{"compound": "the gas-phase insertion SiH(N(CH3)2)3 + SiCl2 → CH3N(CH3)Si(N(CH3)2)(SiHCl2)N(CH3)CH3", "method": "r²SCAN-D4//ωB97X-D3(BJ)", "remark": "the same calculation in ωB97M-V missed its lab check on activation energies", "activation enthalpy at 298 K (from separated reactants, singlet path) [kJ/mol]": 6.2}